{"formula": "HfTaTe6", "sg": "Pm", "xc": "r2SCAN+rVV10", "heat of formation [eV per atom]": -0.5}
{"formula": "trigonal KGaSbH", "sg": "P3m1", "xc": "hybrid DFT (HSE06)", "heat of formation [eV per atom]": -0.4}
{"formula": "CdSb2Br2", "sg": "P-3m1", "case": "no spin", "xc": "rev-vdW-DF2", "heat of formation [eV per atom]": -0.5}
{"formula": "monoclinic Sr2UO5", "sg": "P2_1/c", "xc": "DFT (r2SCAN)", "heat of formation [eV per atom]": -3.4, "experiment": "formation enthalpy = -617.2 kcal/mol (298 K, solution calorimetry)"}
{"formula": "cubic Tb2RuPt", "sg": "Fm-3m", "xc": "DFT (r2SCAN)", "heat of formation [eV per atom]": -0.8}
{"formula": "tetragonal LuPd2Au", "sg": "I4/mmm", "xc": "DFT (r2SCAN)", "heat of formation [eV per atom]": -0.9}
{"formula": "rhombohedral BaZnTh2N4", "sg": "R-3m", "xc": "r2SCAN+rVV10", "heat of formation [eV per atom]": -1.0}
{"formula": "tetragonal beryllium telluride", "sg": "P4/nmm", "xc": "HSE06+D3", "heat of formation [eV per atom]": -0.3}
{"formula": "tetragonal KAlGe", "sg": "P4/nmm", "xc": "r2SCAN+rVV10", "heat of formation [eV per atom]": -0.3}
{"formula": "tetragonal Li4Si", "sg": "I4/mmm", "xc": "DFT-PBE", "heat of formation [eV per atom]": 0.0}
{"formula": "NaAsTe2", "sg": "Cc", "xc": "r2SCAN+rVV10", "heat of formation [eV per atom]": -0.4}
{"formula": "PbSb2S4", "sg": "R-3m", "xc": "DFT (r2SCAN)", "heat of formation [eV per atom]": -0.3}
{"formula": "Pb2WO5", "sg": "Cc", "xc": "DFT-PBEsol", "heat of formation [eV per atom]": -1.7}
{"formula": "monoclinic molybdenum(VI) oxide", "sg": "Cm", "xc": "r2SCAN+D4", "heat of formation [eV per atom]": -2.0, "experiment": "MoO3 (orthorhombic MoO3 type, Pnma): formation enthalpy = -180.3 kcal/mol (298 K)"}
{"formula": "tetragonal La4SiTe3", "sg": "I4/mmm", "xc": "r2SCAN+rVV10", "heat of formation [eV per atom]": -1.6}
{"formula": "hexagonal BaCeN2", "sg": "P6_3/mmc", "xc": "DFT (r2SCAN)", "heat of formation [eV per atom]": -1.3}